Simulation summary

1. oxidative attack of aqueous H2O2, accompanied by the F⁻ ion, on the Ge–Si bond of the SiGe model cluster Ge(SiH3)(OH)2-SiH3, multi-step oxidation pathway, 3 extra explicit waters, 1 mol L⁻¹ pre-associated etchant: ωB97M-V/SMD//B3LYP-D4 (remark: this method missed its lab check; no saddle was found, so a constrained structure stands in for it) Gibbs energy of activation Δ‡G for TS1 measured from the isolated reactants (formation of the Si-F bond, 25 °C) 39.2 kJ mol⁻¹
2. polar orthorhombic (Pca21) ZrO2 with La on 6.25% of the cation sites and compensating vacancies on 1.56% of the O sites, (001) film at -1% biaxial strain, one quasi-random Zr30La2O63 cell, single domain, axis 1 the long one and 3 along the polarization as counted from fluorite: PBEsol (remark: not checked against measurements) elastic stiffness coefficient c44 (Voigt notation) 78 GPa, elastic stiffness coefficient c55 (Voigt notation) 77 GPa, elastic stiffness coefficient c66 (Voigt notation) 110 GPa
3. the gas-phase oxidative addition CoCp(CO) + CH3OH → CoH(CH3O)Cp(CO): PBE0-D3(BJ)//ωB97X-D3(BJ) (remark: the same calculation in ωB97M-V missed its lab check on activation energies) activation enthalpy at 298 K relative to the separated reactants on the singlet surface 102.7 kJ mol⁻¹
4. the reactant complex of the gas-phase ligand exchange SiH(CH3)3 + AlH3 → SiH2(CH3)2 + AlH2(CH3), singlet: ωB97X-D3(BJ) entropy with respect to the infinitely separated reactants (298 K, 1 bar) -118.6 J/(mol K), Si–Al bond length (additional bond between the reactants) 3.04 Å, Mayer bond index of the additional Si–Al bond joining the two reactants 0.16, H–Al bond length (additional bond between the reactants) 1.86 Å, Mayer bond index of the additional H–Al bond joining the two reactants 0.23, net charge of the first reactant fragment from Hirshfeld population analysis 0.20 e
5. a single Ru adatom on Co(0001) with Pt in a quarter of its top layer: transition-state theory on RPBE (remark: not checked against measurements; the added element's arrangement is assumed) single-path hopping rate in the most favorable direction at 25 °C 85 s⁻¹, single-path hopping rate in the most favorable direction at 100 °C 10000 s⁻¹, single-path hopping rate in the most favorable direction at 250 °C 2.4e+06 s⁻¹, single-path hopping rate in the most favorable direction at 400 °C 4.8e+07 s⁻¹
6. the aqueous equilibrium [Ru(H2O)6]³⁺ + C6H4NO2⁻ ⇌ [Ru(C6H4NO2)(H2O)4]²⁺ + 2 H2O, ligand, in any protonation state: picolinate: PBE0-D3(BJ)/SMD//B3LYP-D4 with no outer waters (remark: the same calculation in ωB97M-V/SMD missed its lab check; the method's mean absolute error on like measurements is 8.8 log units) log10 of the complex formation constant at 25 °C 29.6
7. O-site F in amorphous In-Zn mixed oxide ([In]:[Zn] = 2:1), O site, original bond lengths 1.98 Å (Zn) and 2.12, 2.12, 2.59 Å (In): DD-PBE0 (remark: a learned potential made the glass; not checked against measurements; one site in one model) incorporation energy of ½F2 into the O vacancy (initial charge 0, final charge +1, Fermi energy at the CBM, negative if exothermic) -5.61 eV, incorporation energy of ½F2 into the O vacancy (initial charge +2, final charge +1, Fermi energy at the CBM, negative if exothermic) -4.58 eV
8. hexagonal TaSi2 [P6222], vacancy-mediated Pt diffusion, on the Ta sublattice, in a pair with one Ta vacancy: r²SCAN (remark: not checked against measurements) solute–vacancy binding enthalpy at 0 K (positive when the pair is bound) 0.38 eV
9. Pca2_1 HfO2:W with 12.5% W and 6.25% charge-compensating vacancies, both on the cation sublattice, zero pressure, single Hf26W4O64 SQS realization, uniform (no nucleation or domain walls) switching through the tetragonal phase: LDA (remark: not checked against measurements; the tetragonal structure is distorted) switching barrier Eb 89.6 meV per formula unit, total energy change on polarization reversal with the dopant configuration frozen 29.2 meV per formula unit, spontaneous polarization Ps (half the switched charge along c) 56.2 μC/cm²
10. gas-phase reaction Rh2Cl2(PF3)4 → 2 RhCl(PF3)2: rev-vdW-DF2//PBE0-D3(BJ) (remark: not checked against measurements) dissociation enthalpy ΔH_diss at 298 K 203.9 kJ mol⁻¹
11. dissociation of adsorbed BHN(CH3)2 into adsorbed BN(CH3)2 and H on Mo(321): optB88-vdW//rev-vdW-DF2 (remark: the same calculation in rev-vdW-DF2 missed its lab check) forward barrier Ea,fwd, referenced to the adsorbed reactant 0.19 eV
12. bare monoclinic WO3(001), reaction MoO2Cl2 → MoO2Cl* + Cl* (dissociative adsorption), surface cell area 1.08 nm²: transition-state theory on rev-vdW-DF2//r2SCAN+rVV10 (remark: r2SCAN+rVV10 missed its lab check on barriers) log10[k(300 °C)/s⁻¹], starting from the adsorbed state 7.3, log10[k(400 °C)/s⁻¹], starting from the adsorbed state 7.9
13. low-density amorphous InGaZnO4 (5.53 g/cm³), O atom (bonded to 1 In, 1 Ga and 2 Zn; 2.64 Å from the defect) at an O vacancy holding two H (charge +2; as one H on metal and a hydroxyl; the missing O was bonded to 2 In and 1 Zn; nearest metals In at 2.1 Å, In at 2.1 Å, Zn at 2.6 Å, Zn at 3.6 Å and Zn at 3.6 Å): r²SCAN (remark: not checked against measurements; a learned potential made the glass; without the cell's charged background, about 0.2 eV higher per unit of positive charge; with the core hole its sign may differ) initial-state O 1s core-level shift (CLS) from the mean O binding energy in the defect-free film 0.81 eV, initial-state ΔBE(O 1s) vs. the same atom without the defect 0.73 eV
14. gaseous SbHF2, name: difluorohydridoantimony: ωB97M-V//ωB97X-D3(BJ) energy change on relaxation and rearrangement of the cation after vertical ionization -1.69 eV
15. AlN, interstitial Al, charge +2, spin 1/2, about C3v symmetry, nucleus: N with 4 Al at 1.87 to 1.89 Å, 5.7 Å from the atom with the most spin, mean of 3 alike: HSE06 (remark: this charge is never the stable one; rough, as it's sensitive to the k-mesh) isotropic ¹⁴N hfcc 4.00 MHz, b(¹⁴N) in A∥ = a + 2b 0.27 MHz
16. Cu(111) (clean surface), HfCl4 adsorbed on a full inhibitor layer of acetic acid (bound by AcOH → C2H3O2* + ½ H2; 6.7 per nm²), less one molecule per cell,, 1.48 nm² surface unit cell: transition-state theory on rev-vdW-DF2//r2SCAN+rVV10 (remark: not checked against measurements; the inhibitors move aside, over an unknown barrier; with estimated vibrations) Arrhenius E_des for intact molecular desorption at 250 °C 1.76 eV, log10 of the rate constant for non-dissociative desorption in s⁻¹ at 150 °C -4.2, log10 of the rate constant for non-dissociative desorption in s⁻¹ at 250 °C -0.1, log10 of the rate constant for non-dissociative desorption in s⁻¹ at 350 °C 2.6